At the r²SCAN+SOC level, Hf3TiC2N2 (C2/m) shows a D(E) averaged from about 0.4 eV below to about 0.4 eV above E_F of 0.252 states/eV per atom.
According to HSE06, a substitutional Ti impurity at the Zr site in Zr4AuAs (P4/mcc) (1 out of 16) has a D(E) averaged from about 0.4 eV below to about 0.4 eV above E_F of 0.611 states/eV per atom.
According to HSEsol, a substitutional Cr impurity at the Ge site in dinickel germanide (Ni2Ge) (P63/mmc) (16.7% Cr-doped) (remark: doubtful: the cells may be in different spin or electronic states, so their differences needn't come from the stated change) has a D(E) averaged from about 0.4 eV below to about 0.4 eV above E_F of 0.374 states/eV per atom and a net spin magnetic moment per cell of 5.331 μ_B.
According to r2SCAN, a substitutional Ru impurity at the Zr site (12-fold site) in Zr5Te4 (I4/m) (1 out of 15) has a D(E) averaged from about 0.4 eV below to about 0.4 eV above E_F of 0.607 states/eV per atom.
At the SG4 level, a substitutional Sb impurity at the Sn site in NiAs-type SnCu (P63/mmc) (1 out of 16) shows a D(E) averaged from about 0.4 eV below to about 0.4 eV above E_F of 0.322 states/eV per atom.
According to r2SCAN, ZrNiGe2 (P4/nmm) has a D(E) averaged from about 0.4 eV below to about 0.4 eV above E_F of 0.623 states/eV per atom.
According to HSE12s, a substitutional Fe impurity at the Al site in RuCu3Al8 (Pm-3m) (1 out of 32) has a D(E) averaged from about 0.4 eV below to about 0.4 eV above E_F of 0.323 states/eV per atom, a DOS spin polarization near E_F of -2.32 %, a net spin magnetic moment per cell of 3.542 μ_B and a maximum site-projected spin moment of 3.658 μ_B.
At the r²SCAN+rVV10 level, Au substituting for Ir in Ca4Ir (Pm-3m) (1 in 8) shows a D(E) averaged from about 0.4 eV below to about 0.4 eV above E_F of 0.613 states/eV per atom.
At the r2SCAN level, neutral In on the Mg site in Mg2InGa (P4/mmm) (32 atoms per supercell) shows a D(E) averaged from about 0.4 eV below to about 0.4 eV above E_F of 0.346 states/eV per atom.
According to HSE12, Pt substituting for Ni in ZrNi4Cu (F-43m) (1 in 16) has a D(E) averaged from about 0.4 eV below to about 0.4 eV above E_F of 0.352 states/eV per atom.
According to PBEsol, a neutral Fe vacancy (next to 6 Fe and 2 Rh) in Fe7Rh (Im-3m) (32 atoms per supercell) has a D(E) averaged from about 0.4 eV below to about 0.4 eV above E_F of 0.970 states/eV per atom, a DOS spin polarization near E_F of 9.56 %, a net spin magnetic moment per cell of 68.86 μ_B and a maximum site-projected spin moment of 2.553 μ_B.
At the r2SCAN level, a substitutional La impurity at the Ba site in Ba2Ag3GaAl4 (C222) (1 out of 6) shows a D(E) averaged from about 0.4 eV below to about 0.4 eV above E_F of 0.511 states/eV per atom.
At the r²SCAN+SOC level, WMo9Ge6 (C2) shows a D(E) averaged from about 0.4 eV below to about 0.4 eV above E_F of 0.639 states/eV per atom.
According to r2SCAN, a neutral As vacancy (next to 2 As and 1 Pd) in Ca3Pd2As4 (C2/m) (36 atoms per supercell) has a D(E) averaged from about 0.4 eV below to about 0.4 eV above E_F of 0.317 states/eV per atom.
At the PBEsol level, ZnVO3 (Pnma) shows a D(E) averaged from about 0.4 eV below to about 0.4 eV above E_F of 0.433 states/eV per atom, a DOS spin polarization near E_F of 82.94 % and a maximum site-projected spin moment of 0.852 μ_B.
At the HSE06 level, Au16Al7Ge (P4/mmm) (far pair) shows a D(E) averaged from about 0.4 eV below to about 0.4 eV above E_F of 0.214 states/eV per atom.